With LAK on r2SCAN geometries, we obtain for an O atom (bonded to 1 In, 1 Ga and 1 Zn; 2.75 Å from the defect) at an O vacancy holding one H (charge +1; as H on metal; the missing O was bonded to 3 In and 1 Zn; nearest metals Zn at 1.9 Å, In at 2.0 Å, In at 2.4 Å, In at 2.4 Å and Ga at 3.5 Å) in a-InGaZnO₄ (remark: such values missed their lab check; a learned potential made the glass) a ¹⁷O quadrupole coupling C_Q (eQV_zz/h) of 4.02 MHz.
Calculations on the gas-phase reaction SiCl2I2 → SiCl2 + I2 with PBE0-D3(BJ) yield an absolute value of the TS imaginary frequency of 342 1/cm, a shortest Si-I distance in the transition state (breaking bond) of 2.640 Å, a longest Si-I distance in the transition state (breaking bond) of 3.860 Å and an iodine–iodine distance in the transition state (bond being made) of 2.864 Å.
Calculations on the gas-phase ion-pair dissociation e⁻ + LaCl₂(SH) → LaCl(SH)⁺ + Cl⁻ + e⁻ with PBE0-D3(BJ)//ωB97X-D3(BJ) (remark: not checked against measurements) yield an E_th (thermochemical, 0 K) of 7.49 eV.
Calculations on a C atom (in C10H14IrO4; bonded to H and 2 C; one of 2 alike) of the adsorbed product of the step N-H* + Ir(acac)3 → N-Ir(acac)2* + Hacac on β-Si₃N₄(0001) (6.0 NH₂/nm², 6.0 NH/nm²) (coverage 0.67 per nm²) with r2SCAN ΔSCF on r2SCAN+rVV10 geometries (remark: not checked against measurements; the product may have lower forms; less sure, as electrons probably drifted into a level that the hole pulls down) yield a core-level C 1s binding-energy shift (relative to C bonded to H and 2 C in gaseous Ir(acac)3) of -0.71 eV and a final-state (screening) part of the C 1s shift (relative to C bonded to H and 2 C in gaseous Ir(acac)3) of -0.79 eV.
With binary-encounter-Bethe (BEB) theory on Hartree-Fock orbitals with an ωB97M-V threshold, we obtain for gaseous Ta(SiCl3)Cl4 (name: tetrachloro(trichlorosilyl)tantalum) (remark: not checked against measurements; Hartree-Fock's electronic state may differ from DFT's) a total electron ionization cross section at 10 eV of 0.0543 Å², a total electron ionization cross section at 12 eV of 0.387 Å², a total electron ionization cross section at 15 eV of 2.28 Å², a total electron ionization cross section at 20 eV of 8.78 Å², a total electron ionization cross section at 30 eV of 17.7 Å² and a total electron ionization cross section at 50 eV of 24.9 Å².
With r2SCAN, we obtain for an O atom (neighbours Zn at 1.98 Å (which has 6 O), In at 2.07 Å (6 O), In at 2.11 Å (6 O)) in amorphous InGaZnO_x (In/Ga/Zn molar ratio 5/1/3) (defect-free, quenched sample 1) (remark: not checked against measurements; a learned potential made the glass) an initial-state O 1s binding energy relative to the average for oxygen in the defect-free film of -0.85 eV.
Calculations on cobalt in an interstitial position (Coᵢ) in baddeleyite-type HfO₂ with DD-RSH-CAM (remark: this charge state isn't settled) yield a closest cobalt–oxygen distance, charge state +5 of 1.82 Å, a closest cobalt–oxygen distance, charge state +3 of 1.81 Å, a closest cobalt–oxygen distance, charge state +2 of 1.93 Å, a closest cobalt–oxygen distance, charge state +1 of 1.99 Å, a closest cobalt–oxygen distance, charge state 0 of 1.95 Å and a closest cobalt–oxygen distance, charge state -1 of 1.99 Å.
With binary-encounter-Bethe (BEB) theory on Hartree-Fock orbitals with an ωB97M-V threshold, we obtain for gaseous TiF2(OH)2 (name: difluorodihydroxotitanium) (remark: not checked against measurements; Hartree-Fock's electronic state may differ from DFT's) an ionization rate constant K_iz for Maxwellian electrons at T_e = 2 eV of 4e-17 m³/s, an ionization rate constant K_iz for Maxwellian electrons at T_e = 3 eV of 5.2e-16 m³/s, an ionization rate constant K_iz for Maxwellian electrons at T_e = 5 eV of 5.1e-15 m³/s and an ionization rate constant K_iz for Maxwellian electrons at T_e = 10 eV of 3.7e-14 m³/s.
Calculations on gaseous MoCl4(NMe2)⁺ (singlet, cation of: tetrachloro(dimethylamido)molybdenum) with ωB97X-D3(BJ) yield a Hirshfeld charge of the molybdenum atom of 0.80 e, a minimum Hirshfeld charge on a single Cl atom of -0.10 e, a maximum Hirshfeld partial charge among the Cl atoms of 0.00 e and a dimethylamido ligand charge (Hirshfeld) of 0.40 e.
Calculations on the nitrogen-vacancy pair (NO–VO) in Si₂N₂O in Cmc2₁ (charge +2, spin 1/2, about Cs symmetry, nucleus: Si with 1 O at 1.62 Å and 3 N at 1.71 to 1.73 Å, 3.88 Å from the atom with the most spin, mean of 2 alike) with DD-PBE0 on HSE06 geometries yield a Voronoi spin population of the atom of 0.000 electrons.
With PBEsol on r2SCAN geometries, we obtain for gallium replacing aluminum at the prismatic stacking fault on the (11-20) plane in AlN in P6₃mc (with a shift of 1/2[1-101], charge 0) (remark: not checked against measurements) an E_seg at the site nearest the fault plane, negative for binding of -0.050 eV.
With r2SCAN, we obtain for a V_O filled by one H in amorphous In-Zn-O, In:Zn = 2:1 (charge 0, with H bonded to In at 1.87 Å, In at 2.11 Å, and 2.40 Å from the nearest O) (remark: a learned potential made the glass) a q_Bader(H) of -0.47 e.
Calculations on the gas-phase reaction Si(OCH3)3(CH2CH2CH3) + cyclo[NHSiH2NHSiH2] → Si(OCH3)2(CH2CH2CH3)(cyclo[NSiH2NHSiH2]) + CH3OH (second reactant: a molecular model of a silazane ring of two Si; surface modeled: silicon nitride) with ωB97X-D3(BJ) (remark: a structure keeps a stray imaginary mode) yield a S(TS) − S(separated reactants) at 298 K and 1 bar on the singlet spin surface of -212.0 J/(mol K) and a ΔE_ZPE (singlet TS minus separated reactants) of -1.7 kJ mol⁻¹.
With r2SCAN + T-matrix and Boltzmann transport, we obtain for a carbon-on-phosphorus substitution (CP) in zinc-blende BP (charge -1, no free-carrier scattering) (remark: this method missed its lab check on dopants that give free carriers) a defect concentration for a 10% reduction in lattice thermal conductivity at 300 K of 3.2e+19 cm⁻³ and a defect concentration for a 50% reduction in lattice thermal conductivity at 300 K of 5.1e+20 cm⁻³.
Calculations on an O atom (of a hydroxyl; neighbours Ga at 1.87 Å (which has 3 O), Zn at 2.03 Å (4 O), Zn at 2.15 Å (4 O); H at 1.020 Å; 1.02 Å from the defect) at an O vacancy holding two H (charge +2; as one H on metal and a hydroxyl; the missing O was bonded to 2 Ga and 1 Zn; nearest metals Ga at 1.8 Å, Ga at 1.9 Å, Zn at 2.3 Å, Zn at 2.7 Å and Zn at 3.6 Å) in amorphous gallium zinc oxide with an atomic Ga:Zn ratio of 1:2 with r2SCAN (remark: not checked against measurements; a learned potential made the glass; without the cell's charged background, about 0.2 eV higher per unit of positive charge; with the core hole its sign may differ) yield an initial-state O 1s binding energy relative to the average for oxygen in the defect-free film of 1.62 eV and an initial-state oxygen 1s core-electron binding energy minus that of the same atom without the defect of 2.12 eV.
With harmonic transition-state theory on r2SCAN+rVV10//rev-vdW-DF2, we obtain for the surface reaction H₂* + Cl* → HCl* + H* on the N/Ti-terminated TiN(100) surface (remark: the same calculation in rev-vdW-DF2 missed its lab check on barriers; freeing the products takes more than this barrier; a reactant or product has no intact minimum) a log10(k_f/s⁻¹) at 200 °C, per site at unit coverages of -6.8, a log10(k_f/s⁻¹) at 300 °C, per site at unit coverages of -3.5 and a log10(k_f/s⁻¹) at 400 °C, per site at unit coverages of -1.1.
With RPBE on r2SCAN+rVV10 geometries, we obtain for one iron atom on an unsupported 1H-WSe₂ monolayer with two neighbouring columns of selenium removed (remark: not checked against measurements; assumes that the spin changes freely; leaving the opening costs more) a cross-layer diffusion barrier starting at the landing site of 0.99 eV.
With r2SCAN+rVV10, we obtain for Ge-doped monoclinic Hf₀.₅Zr₀.₅O₂ (P21/c) with 6.25% of cation sites substituted (stress-free, one quasi-random Hf15Zr15Ge2O64 cell) (remark: not checked against measurements) a shortest cell edge in the pseudocubic setting of 5.103 Å, a middle pseudocubic lattice parameter of 5.141 Å and a longest pseudocubic lattice constant of 5.323 Å.
Calculations on Al interstitial in carbon-doped oxide (SiCOH) with CH3:Si = 2:3 (charge +2, Fermi level at mid-gap, mean over cells' lowest sites) with PBEsol on r2SCAN geometries (remark: not checked against measurements; the glass is a bond-switching model) yield a solution energy referenced to bulk Al of 3.50 eV and an E_sol vs. isolated Al atom of -0.30 eV.
Calculations on the ligand transfer F* + Hhfac → hfac* + HF, which hands hfac to a top Ga atom (originally bonded to 3 F and 2 O) on fluorinated beta-Ga₂O₃(010), 11.6 F/nm² (1.37 nm² cell) with transition-state theory on HSE06-D3(BJ)//r2SCAN+rVV10 (remark: r2SCAN+rVV10 missed its lab check on barriers; a lower path may exist; the products lie above the transition state; the surface is metastable, as it has a lower form) yield a log10 k (k in s⁻¹) at 150 °C, starting from the adsorbed state of 4.2, a log10 k (k in s⁻¹) at 250 °C, starting from the adsorbed state of 5.8 and a log10 k (k in s⁻¹) at 350 °C, starting from the adsorbed state of 6.8.
Calculations on the reaction H₂O₂ + As(OH)₂(OAs(OH)₂) → As(OH)₂(OOH) + As(OH)₃ in aqueous solution (undissociated molecules at 1 mol/L in pure water, no explicit solvent) with ωB97M-V/SMD//B3LYP-D4 (remark: checked against only a few measurements) yield a Δ_rG(25 °C) of -2.8 kJ mol⁻¹ and an electronic reaction energy ΔE of 14.6 kJ mol⁻¹.
With PBE0-D3(BJ)//ωB97X-D3(BJ), we obtain for gaseous Nb(NH2)2⁺ (triplet, cation of: diamidoniobium) (remark: the singlet is spin-contaminated, so the true gap is probably about twice this) an E(singlet) − E(triplet) of 0.29 eV.
With r2SCAN+rVV10, we obtain for a free-standing (001) film of 6 cation layers cut from polar orthorhombic (Pca21) Hf0.5Zr0.5O2 (polar axis c, Hf and Zr in alternate planes, with 1 × (F⁻ added on the positive face and O replaced by F on the negative face) per 26 Å² cell) (remark: not checked against measurements) an interlayer spacing between cation layers 1 and 2 (numbered from the positively polarized surface) of 2.392 Å, an interlayer spacing between cation layers 2 and 3 (numbered from the positively polarized surface) of 2.512 Å, an interlayer spacing between cation layers 3 and 4 (numbered from the positively polarized surface) of 2.514 Å, an interlayer spacing between cation layers 4 and 5 (numbered from the positively polarized surface) of 2.542 Å and an interlayer spacing between cation layers 5 and 6 (numbered from the positively polarized surface) of 2.505 Å.
Calculations on the gas-phase dissociation SiMe2(OMe)2 → SiMe2(OMe) + OCH3 with CCSD(T)//ωB97X-D3(BJ) (remark: not checked against measurements) yield a bond dissociation energy (BDE) at 0 K of 5.28 eV.
With PBEsol + non-self-consistent spin-orbit coupling on rescaled r2SCAN geometries, we obtain for a freestanding 0.65-nm-thick (11-20)-oriented thin film of Pd₂Si in P-62m (10 atomic layers, unlike faces with the top one Pd-terminated and cut 0.44 Å above the next Pd layer, 300 K, current along [0001]) (remark: not checked against measurements) a ballistic conductance per unit width G/W of 4.62 G₀/nm, a ballistic conductance per unit cross-sectional area of 0.556 ×10¹⁵ S/m², a specific ballistic conductance (G/A) divided by its bulk value of 1.17 and a conductivity relative to bulk at the same constant relaxation time of 0.866.
Calculations on Me-amd* + SiH₂* formation from SiH₂N(C(CH₃)(NCH₃))(CH₃)* on a (111)-oriented Cu surface (Me-amd: N,N'-dimethylacetamidinate) with r2SCAN+rVV10//rev-vdW-DF2 (remark: the same calculation in rev-vdW-DF2 missed its lab check) yield a barrier height from the adsorbed reactant to the transition state of 0.68 eV.
Calculations on a shorted capacitor of polar (Pca21) Hf0.5Zr0.5O2 (001) between Ti-ended TiN(111) electrodes (8 cation planes thick, ordered alloy, rock-salt TiN strained to fit the film, abrupt single-domain model, polarization counted from cubic fluorite, with 1 O added for each outermost cation at its top interface, at the top electrode) with RPBE on r2SCAN+rVV10 geometries (remark: the same calculation in r2SCAN+rVV10 missed its lab check; a band edge is near the Fermi level in r2SCAN+rVV10, so carriers may spill into the film; includes any change in the interface's bonding) yield a change in electron Schottky barrier height on polarization reversal (P away from minus toward the electrode) of 1.06 eV.
With HSE06 (relaxed in HSE06), we obtain for F_i defect in amorphous In-Ga oxide, cation ratio In:Ga = 3:1 (at a site where it rests at charge -1 as a fluoride ion, with F bonded to Ga at 2.05 Å, Ga at 2.07 Å, In at 2.19 Å, Fermi level at the conduction band minimum, against ½F2) (remark: a learned potential made the glass; not checked against measurements; one site in one model) a charged-state formation energy (q = -1) of -2.42 eV.
With PBE0-D3(BJ)//ωB97X-D3(BJ), we obtain for the gas-phase dissociative ionization e⁻ + Mo(EtCp)(CO)(NO) → Mo(CO)(NO) + EtCp⁺ + 2 e⁻ (remark: not checked against measurements; the double hybrid and the other functionals disagree; a ground state's spin is unsure) an E_th (thermochemical, 0 K) of 12.24 eV.
Calculations on an isolated pair of neutral Mn and Ta atoms (lowest electronic state found) with scalar-relativistic r2SCAN yield a splitting between the two lowest-energy electron configurations found (R = 1.4 Å) of 0.94 eV, a splitting between the two lowest-energy electron configurations found (R = 1.8 Å) of 0.77 eV and a splitting between the two lowest-energy electron configurations found (R = 2 Å) of 0.27 eV.
With r2SCAN, we obtain for an O atom (bonded to 2 In and 1 Ga; 3.87 Å from the defect) at an O vacancy (charge +2; the missing O was bonded to 1 In and 2 Ga; nearest metals In at 1.9 Å, Ga at 2.0 Å, Ga at 2.1 Å, In at 3.3 Å and In at 3.4 Å) in amorphous In-Ga oxide (In:Ga = 1:2) (remark: not checked against measurements; a learned potential made the glass; includes a lasting rearrangement of the glass; without the cell's charged background, about 0.2 eV higher per unit of positive charge; with the core hole its sign may differ) an initial-state O 1s binding energy relative to the average for oxygen in the defect-free film of -0.09 eV and an initial-state oxygen 1s core-electron binding energy minus that of the same atom without the defect of 0.25 eV.
With r2SCAN+rVV10 on rescaled r2SCAN geometries, we obtain for one nitrogen atom captured by a single vacancy in Rh in Fm-3m (N next to 5 Rh) (remark: not checked against measurements) a binding energy E_b between the vacancy and the N interstitial (zero-point vibrations omitted, positive if binding is favourable) of 0.93 eV and a zero-point-corrected vacancy binding energy E_bind of interstitial N (ZPE from r2SCAN, positive when binding is favorable) of 0.92 eV.